When HfMo3N4 [P2/m] (+6.75% shear strain between [001] and [010]) is calculated with SevenNet-0 (machine-learned potential), the E(ε) − E(0) is 16.50 meV per atom and the shearing stress is 7.492 GPa.
When natrite (Na2CO3) (+1.5% equibiaxial strain in (001), other strain components zero) is calculated with r2SCAN meta-GGA, the E(ε) − E(0) is 2.400 meV per atom and the average in-plane stress (tensile positive) is 2.189 GPa.